Simulation summary

Within r2SCAN+rVV10, free-standing 1T-ZrSe2 monolayer with As at the Se site (remark: depends on the cell's size; one charge is never the lowest in HSE06 (negative U); such values missed their lab check) is found to have a transition level above valence band (+1/0) of -0.10 eV, a transition level below conduction band (+1/0) of 0.94 eV and a transition level relative to the vacuum level (+1/0) of -6.09 eV. Within DD-RSH-CAM, fluorine at an interstitial site in tetragonal TiPbO3 (remark: a lower state may be missing; the guest may have taken a host atom's site; this method missed its lab check) is found to have a transition level above valence band (+1/-1) of 1.30 eV and a transition level below conduction band (+1/-1) of 2.58 eV. Within DFT-HSE06, an iron dopant on a boron site in cubic BN (No. 216) (minimum-energy configuration at every charge state) (remark: not checked against measurements) is found to have a transition level above valence band (+1/0) of 1.52 eV, a pressure coefficient of the transition level's height above the valence band (+1/0) of 17 meV/GPa and a pressure coefficient of the transition level's depth below the conduction band (+1/0) of -13 meV/GPa. Within DFT-HSE06, hafnium at an interstitial site in c-Si (minimum-energy configuration at every charge state) (remark: the spin is unsure) is found to have a transition level above valence band (+2/+1) of 0.34 eV, a pressure coefficient of the transition level's height above the valence band (+2/+1) of -15 meV/GPa and a pressure coefficient of the transition level's depth below the conduction band (+2/+1) of -3 meV/GPa. In the lab, Si (Fd-3m) shows a defect level above the valence band of 0.32 eV (single crystal, for Hf, double donor, interstitial, DLTS). Within DD-r2SCAN, Se on Ge's site in diamond-cubic Ge (Fd-3m) (net spin 1 μB at charge +1 and 0 μB at charge 0) is found to have a transition level above valence band (+1/0) of 0.49 eV and a transition level below conduction band (+1/0) of 0.21 eV. Measurements on Ge (Fd-3m) find a defect level below the conduction band of 0.28 eV (for Se, 300 K, donor). Within DFT-HSE06, a silver dopant on a molybdenum site in 2H-MoS2 (No. 194) (remark: less sure for a partly filled d or f shell) is found to have a transition level above valence band (0/-1) of 0.54 eV, a transition level below conduction band (0/-1) of 0.91 eV, a transition level above valence band (-1/-2) of 1.15 eV and a transition level below conduction band (-1/-2) of 0.30 eV. Interstitial Ru in α-GeSe (Pnma) was studied in r2SCAN+rVV10 with HSE06 band edges (remark: a lower state may be missing; less sure for a partly filled d or f shell), where its transition level above valence band (+2/0) equals 0.53 eV and its transition level below conduction band (+2/0) equals 0.83 eV. Within DD-RSH-CAM + a hydrogenic model with r2SCAN's band mass, copper at an interstitial site in trigonal Te (remark: an unsure finite-size correction; a lower state may be missing; spin-orbit coupling matters here, and is left out; less sure for a partly filled d or f shell; this method missed its lab check) is found to have a transition level above valence band (+1/0) of 0.44 eV and a transition level below conduction band (+1/0) of 0.00 eV.